Simulation summary

zinc-blende CSi, (111) plane strained biaxially by +0.5% | DFT-PBEsol | lowest zone-centre optic mode frequency (negative when imaginary): 779.0 cm⁻¹
AlAu3Pd4 (space group I4/mmm) | DFT-PBEsol | electronic DOS in a window of about ±0.2 eV centered on the Fermi energy: 0.207 states/eV per atom | G_Hill: 49.89 GPa | VRH-averaged elastic modulus E: 137.4 GPa | elastic tensor component C11: 238.4 GPa | elastic tensor component C12: 135.1 GPa | elastic tensor component C13: 178.2 GPa
Be3Se5TeZn3 (space group P3m1) | DFT-HSE06 | average volume per atom: 21.0 Å3/atom
B2Cu2SSeTe2 (space group C2) | r²SCAN+D3(BJ) (remark: doubtful: it includes the strain energy of another functional's geometry) | formation enthalpy: -0.07 eV per atom
Ba4BiITe2 (space group I4/mmm) | PET-OMAD-S (machine-learned potential) | average volume per atom: 43.1 Å3/atom
MgPdPtZr (space group F-43m) | HSE03 | average volume per atom: 17.2 Å3/atom
Sc2AlIn (space group Fm-3m), on the lattice of Sc2ZnIn | DFT-r2SCAN | nearest-neighbor distance averaged over all atoms: 2.985 Å | average Al-site bond length (8 nearest neighbors): 2.985 Å
F3P (space group Ama2), pressure: 0.5 GPa | PBEsol+D3(BJ) | lowest zone-centre optic mode frequency (negative when imaginary): 76.98 cm⁻¹
AlB2P2Sb (space group P3m1) | PBEsol+D3(BJ) | average volume per atom: 16.2 Å3/atom
Nb4C3 (space group C2/m) | DFT-r2SCAN (remark: doubtful: two programs disagree under PBEsol) | formation enthalpy: -0.64 eV per atom
CrIr3 (space group Pm-3m) | DFT-r2SCAN | electronic DOS in a window of about ±0.2 eV centered on the Fermi energy: 0.664 states/eV per atom | Fermi-surface average of vF: 6.115 10⁵ m/s | spin polarization near the Fermi level: 41.09 % | maximum local spin moment: 2.389 μB
Pd2Au2Sn (space group I4/mmm), on the lattice of Pd2Au2Al | DFT-PBEsol | c-axis resistivity–mean free path product: 11.65 10⁻¹⁶ Ω m²
At2Cl2Cs2Pb (space group I4/mmm) | DFT-r2SCAN | average volume per atom: 45.7 Å3/atom
BiO4W (space group Pnc2) | DFT-r2SCAN (remark: doubtful: two programs disagree under PBEsol) | a-axis lattice constant: 6.200 Å | nearest-neighbor distance averaged over all atoms: 1.900 Å
Ag2HgI4 (space group I-42m) | DFT-r2SCAN (remark: without LO-TO splitting) | highest Γ-point phonon frequency: 119 cm⁻¹
Au2CuIn6Pd3 (space group R-3) | MACE-MPA-0 (machine-learned potential) | formation enthalpy: -0.30 eV per atom